DFT results

A (112̄0)-oriented surface of ordered In₀.₂₅Al₀.₇₅P₀.₅As₀.₅ (space group #160) (8.0-Å-thick slab) was studied in DFT-r2SCAN, where its electron affinity (EA) equals 4.06 eV. Within DFT (LDA), a two-dimensional structure of MgSn₇O₈ (space group #38) (2 layers thick) (remark: doubtful) is found to have an electron affinity (EA) of 2.94 eV. Within r2SCAN+D3(BJ), the (001) surface of Na4UO5 (space group I4/m) (9.2 Å film) is found to have an electron affinity (EA) of 1.90 eV. A (100)-oriented surface of ordered Mg₀.₂Cd₀.₈S (space group #119) (8.2-Å-thick slab) was studied in DFT-HSE06, where its electron affinity (EA) equals 3.80 eV. The (100) surface of Pb3Sn2S4Se (space group I4mm) (8.3 Å film) was studied in DFT-PBEsol (remark: doubtful: the cells may differ in a second way, such as a distortion that only some of them made, so their differences needn't come from the stated change), where its electron affinity (EA) equals 3.51 eV. A two-dimensional structure of HfTiSnS₆ (space group #8) (2 layers thick) was studied in DFT (LDA) (remark: doubtful), where its electron affinity (EA) equals 6.04 eV. Within HLE16, a (001)-oriented surface of Tl₂ZnF₄ (space group #139) (6.9-Å-thick slab) is found to have an electron affinity (EA) of 1.95 eV. Within DFT-r2SCAN, a (001)-oriented surface of La₂GaN₃ (space group #15) (11.9-Å-thick slab) is found to have an electron affinity (EA) of 2.04 eV. A (100)-oriented surface of ordered MgS₀.₅Se₀.₅ (space group #59) (3.8-Å-thick slab) was studied in DFT-r2SCAN, where its electron affinity (EA) equals 3.14 eV. Within rVV10, a two-dimensional structure of InAlSe₃ (space group #160) (1-layer-thick film) (remark: doubtful) is found to have an electron affinity (EA) of 5.42 eV. A neutral Vac_{Mn} center in a sheet of Ca₂MnI₆ (supercell size: 36 atoms) was studied in HISS, where its electron affinity (EA) equals 7.23 eV. Within PBEsol+D3(BJ), a (100)-oriented surface of Pb₂AuI₇ (space group #2) (8.6-Å-thick slab) is found to have an electron affinity (EA) of 4.82 eV. Within DFT-r2SCAN, a (110)-oriented surface of AuAlS₂ (space group #13) (12.6-Å-thick slab) is found to have an electron affinity (EA) of 4.90 eV. Within DFT-HSE06, a (001)-oriented surface of Pb₄SnTe₅ (space group #139) (16.0-Å-thick slab) is found to have an electron affinity (EA) of 3.60 eV. The (100) surface of FrK2NbO4 (space group I-42m) (9.7 Å film) was studied in DFT-r2SCAN, where its electron affinity (EA) equals 2.10 eV. Within r2SCAN+D3(BJ)-ATM+SOC, a (100)-oriented surface of Ca₂BiF (space group #129) (11.6-Å-thick slab) is found to have an electron affinity (EA) of 2.19 eV. A two-dimensional structure of Te₂SeO₇ (space group #31) (1-layer-thick film) was studied in rVV10, where its electron affinity (EA) equals 5.47 eV. A Hg_{Cd} center in a sheet of CdI₂ (1/16 substitution) was studied in HISS, where its electron affinity (EA) equals 4.08 eV. Within r2SCAN+D3(BJ)-ATM, a (112̄0)-oriented surface of ordered Cd₀.₂₅Zn₀.₇₅Se₀.₅Te₀.₅ (space group #156) (10.5-Å-thick slab) is found to have an electron affinity (EA) of 3.65 eV. A (010)-oriented surface of In₂GaP₂Sb (space group #8) (8.4-Å-thick slab) was studied in DFT-HSE06, where its electron affinity (EA) equals 3.64 eV. Within rSCAN, the (10-11) surface of CaBe2P2 (space group P-3m1) (8.7 Å film) is found to have an electron affinity (EA) of 2.69 eV. The (11-20) surface of Mg4SeTe3 (space group R3m) (11.2 Å film) was studied in DFT-PBEsol, where its electron affinity (EA) equals 3.47 eV. A (100)-oriented surface of ordered In₀.₆Al₀.₄Sb (space group #44) (6.8-Å-thick slab) was studied in HSEsol, where its electron affinity (EA) equals 4.50 eV. A (110)-oriented surface of CaBiO₂I (space group #63) (15.7-Å-thick slab) was studied in HSE12, where its electron affinity (EA) equals 1.90 eV. A sheet of ZnPS3 was studied in DFT-HSE06, where its electron affinity (EA) equals 2.98 eV. A two-dimensional structure of CaThI₆ (space group #12) (1-layer-thick film) was studied in HSE06+D3(BJ), where its electron affinity (EA) equals 3.36 eV. A (100)-oriented surface of Ba₂Bi₂S₅ (space group #12) (11.8-Å-thick slab) was studied in DFT-r2SCAN, where its electron affinity (EA) equals 2.35 eV. A (112̄0)-oriented surface of ordered Cd₀.₂₅Hg₀.₅Zn₀.₂₅S (space group #156) (4.0-Å-thick slab) was studied in DFT-HSE06, where its electron affinity (EA) equals 3.62 eV. Within r2SCAN+D3(BJ)-ATM, a two-dimensional structure of 1T-CaI₂ (2 layers thick) is found to have an electron affinity (EA) of 2.73 eV. Within r2SCAN+rVV10, a (100)-oriented surface of CsAg₃Se₂ (space group #12) (22.8-Å-thick slab) is found to have an electron affinity (EA) of 3.62 eV. A (010)-oriented surface of ordered Hg₀.₄Zn₀.₆Se₀.₆Te₀.₄ (space group #8) (8.5-Å-thick slab) was studied in DFT-r2SCAN, where its electron affinity (EA) equals 4.05 eV. A (111)-oriented surface of antifluorite Mg₂C (15.7-Å-thick slab) was studied in BEEF-vdW, where its electron affinity (EA) equals 2.56 eV.